r²SCAN gives LaRuSi2 (Cmcm) (spin-unpolarized) a calculated VBM–CBM gap of 0.00 eV.
a learned potential, quasi-harmonic to first order, on a structure that the potential relaxed and DFT didn't gives PdAu (R-3m) a linear thermal expansion coefficient αc at room temperature calculated with a machine learning interatomic potential of 11.1 ×10⁻⁶ K⁻¹.